{"formula": "In2Ga2NSb3", "sg": "P3m1", "xc": "MVS", "average DOS within approximately ±0.2 eV of the Fermi level [states/eV per atom]": 0.108}
{"formula": "LaPdSn", "sg": "P-6m2", "xc": "BEEF-vdW", "average DOS within approximately ±0.2 eV of the Fermi level [states/eV per atom]": 0.470, "Fermi-surface average of vF [10⁵ m/s]": 4.554}
{"formula": "AgNi4Sn", "sg": "F-43m", "xc": "optB86b-vdW", "average DOS within approximately ±0.2 eV of the Fermi level [states/eV per atom]": 1.100}
{"formula": "MgAl5", "sg": "P-62m", "xc": "OFR2", "remark": "doubtful", "average DOS within approximately ±0.2 eV of the Fermi level [states/eV per atom]": 0.417}